DFT results

[G₀W₀@r2SCAN] Cu₂Ni₅Nb (I4/mmm, #139): lifetime of electrons at 2 eV by G0W0 = 7.4 fs, inelastic mean free path of electrons at 2 eV by G0W0 = 2.8 nm, inelastic mean free path of electrons at 5 eV by G0W0 = 1.4 nm, lifetime of holes at 2 eV by G0W0 = 2.9 fs, inelastic mean free path of holes at 2 eV by G0W0 = 0.4 nm